- BaZnOS (space group Cmcm), neutral Ba vacancy, Ba-rich: DFT-r2SCAN E_form 7.18 eV
- Heusler Cu2TiAl, neutral Ti vacancy, Ti-rich: DFT-r2SCAN E_form 1.44 eV
- Li2Ta4O11 (space group R-3c), neutral Li vacancy, Li-rich: DFT-r2SCAN E_form 5.17 eV
- SnGeO4 (space group Cmmm), neutral Sn vacancy, Sn-rich: DFT-r2SCAN E_form 11.04 eV